DFT results

At the r²SCAN's bands fitted to HSE06's (with spin-orbit coupling) level, stannite-type Cu2MgSnS4 shows a band gap of the bands used, in HSE06 with spin-orbit coupling of 1.47 eV.